According to r²SCAN+U, the (10-14) surface of MnZr(BO3)2 (R-3) has an E_surf of 0.9 J/m^2.
According to r²SCAN, In14HgGe6S28 (001) (P-1) has an E_surf of 0.2 J/m^2.
According to r²SCAN, Ir2FeMg (210) (Fm-3m) has an E_surf of 2.4 J/m^2.
At the r²SCAN level, the (2-10) surface of Ba24HgHf5O36 (P-1) shows an E_surf of 0.6 J/m^2.